HSE06 on r²SCAN geometries gives cubic STO (Pm-3m, No. 221) (cubic perovskite structure, in tension along [100], other stresses relaxed) (remark: in r2SCAN the structure is unstable, or nearly so, even before it's strained; on a coarse k-mesh that may miss the band edges) an Eg at σ_max(r2SCAN) of 2.79 eV.